Simulation summary

DFT (r2SCAN) predicts that the complex formed by the H interstitial and the H interstitial in wurtzite zinc oxide (charge 0, C3v symmetry, local vibrational mode: the highest of 3, mainly a stretch of H-H) has a ν_anh(0→1) of the uncoupled mode of 4024 1/cm, an anharmonic first-overtone frequency of 7779 1/cm, an anharmonic fundamental ν_01 of the doubly deuterated isotopologue (both H → D) of 2902 1/cm, an anharmonicity-corrected H/D isotopic wavenumber ratio of 1.387 and a relative frequency shift due to anharmonicity Δν_anh/ν_harm of -6.1 %.